First-principles data

triclinic C₃NH₅Br in P1̄, triclinic, isolated sheet, 1 layer by HSE06+D3 → calculated smallest direct gap 5.010 eV
orthorhombic TiCoGe in Pnma, orthorhombic, Ga incorporated on the Ge sublattice, 1 in 8 by DFT (PBEsol) → density of states within about 0.4 eV of the Fermi level 0.753 states/eV per atom
double perovskite Sr₂InNbO₆(010) in P2₁/c, monoclinic, 5.8 Å film by HISS → calculated band gap 4.96 eV
orthorhombic HfSn₂GeO₈ in Cmmm, orthorhombic by DFT (r2SCAN) → calculated smallest direct gap 2.554 eV
triclinic WReTe₄ in P1̄, triclinic, isolated sheet, 1 layer by HSE06+D3(BJ) → calculated band gap 0.00 eV
tetragonal MgIrGe(100) in P4/nmm, tetragonal, 12.2 Å film by DFT (LDA) → work function 4.49 eV
Hf5NbRu6 in Immm, (001) surface, 20.3 Å film by BEEF-vdW → density of states within about 0.2 eV of the Fermi level 0.459 states/eV per atom
monoclinic ordered Sn₀.₂₅Ge₀.₇₅ in C2/m, monoclinic, neutral Ge-site vacancy (site 3 of 6), 32-atom cell by hybrid DFT (HSE06) → calculated gap between filled and empty levels 0.000 eV
trigonal RbTlZn₂Sb₂(112̄0) in P3̄m1, trigonal, 4.5 Å film by DFT (r2SCAN) → electron affinity 2.87 eV
orthorhombic Ti₂BN in Cmcm, orthorhombic by DFT (r2SCAN) → density of states within about 0.4 eV of the Fermi level 0.371 states/eV per atom
hexagonal CoNi₂InSb in P6̄m2, hexagonal, Hg incorporated on the In sublattice, 1 in 6 by DFT (PBEsol) → density of states within about 0.4 eV of the Fermi level 0.844 states/eV per atom, spin polarisation near the Fermi level -4.40 %, largest spin moment on one atom 0.207 μB
MnCuGa in P-62m, (10-10) surface, 20.1 Å film by PET-OMat-S (machine-learned potential) → surface energy 1.30 J/m²
Y5PdAl4 in P4/mmm, (110) surface, 10.0 Å film by r²SCAN+SOC (remark: doubtful: it includes the strain energy of another functional's geometry) → surface energy 1.17 J/m²
tetragonal LaRhGa₅ in P4/mmm, tetragonal, neutral interstitial B atom, 28-atom cell by r²SCAN+SOC → density of states within about 0.4 eV of the Fermi level 0.338 states/eV per atom
tetragonal Sc₅Au₄In in P4/mmm, tetragonal, neutral antisite Sc on the Au sublattice (site 1 of 2), 40-atom cell, from the pure elements by r²SCAN+SOC (remark: doubtful: it includes the strain energy of another functional's geometry) → formation energy 1.86 eV
Ir₆Al₂B, (111) thin film, about 9 Å thick (on the ordered crystal's own axes), with Cd for the outermost Al by DFT (LDA) → density of states within about 0.2 eV of the Fermi level 0.800 states/eV per atom
tetragonal ordered Mg₀.₇₅Zn₀.₂₅Au(110) in P4/mmm, tetragonal, 11.5 Å film by hybrid DFT (HSE06) (remark: doubtful) → density of states within about 0.2 eV of the Fermi level 0.312 states/eV per atom
SnP2O6F2 in P-3, sheet, 2 layers by r²SCAN+D3(BJ) → ionization energy 9.03 eV
monoclinic Ge₂Sb₄S₃Te₅ in Cm, monoclinic by r²SCAN+rVV10 → lattice constant a 7.121 Å, lattice constant b 4.112 Å, lattice constant c 26.80 Å
RuCo6 in R-3, (10-11) surface, 12.4 Å film by DFT (r2SCAN) → work function 4.45 eV
orthorhombic Ti₂MnRh₂AuAlGa in I2₁2₁2₁, orthorhombic by PET-OMat-S (machine-learned potential) → bulk modulus 173 GPa
Ni3Te2Se4 in C2/m, (110) surface, 10.8 Å film by DFT (PBEsol) → work function 5.13 eV
ScHf2Zr4 in R-3m by DFT (r2SCAN) → lattice constant a 3.231 Å, lattice constant c 54.21 Å, density 7.793 g/cm³, mean distance to the nearest neighbour 3.148 Å, shortest distance between two atoms 3.134 Å
rhombohedral TiW in R3, rhombohedral, neutral interstitial O atom, 32-atom cell by DFT (r2SCAN) → largest shift of a host atom 0.260 Å
TiAl6 in C2/m, neutral Al vacancy (next to 10 Al and 2 Ti), 56-atom cell by hybrid DFT (HSE06) → density of states within about 0.4 eV of the Fermi level 0.482 states/eV per atom
tetragonal NbRu₂Fe(110) in P4/mmm, tetragonal, 4.4 Å film by DFT (PBEsol) → surface energy 2.40 J/m²
rhombohedral CoNi₂Al₄ in R3̄m, rhombohedral, Fe incorporated on the Ni sublattice, 1 in 8 by hybrid DFT (HSE06) → substitution energy 2.57 eV
monoclinic Li₃LaAt₆ in C2, monoclinic, neutral At-site vacancy (site 3 of 3), 30-atom cell by TASK → net spin moment of the cell 0.999 μB, largest spin moment on one atom 0.277 μB
CuNi2TeO6 in R3 by DFT (r2SCAN) (remark: doubtful) → density of states within about 0.4 eV of the Fermi level 0.279 states/eV per atom, spin polarisation near the Fermi level -93.63 %, largest spin moment on one atom 1.654 μB
tetragonal CsRbMg₂Bi₂ in P4mm, tetragonal, neutral Bi-site vacancy (site 2 of 2), 48-atom cell by hybrid DFT (HSE06) → largest spin moment on one atom 0.008 μB
cubic PtGe₂ in Fm3̄m, cubic by TM → density of states within about 0.2 eV of the Fermi level 0.430 states/eV per atom, mean Fermi velocity 7.305 10⁵ m/s
MgZr3N in Pmmm, O substituting for N, 1 in 6 by MS0 → density of states within about 0.4 eV of the Fermi level 0.584 states/eV per atom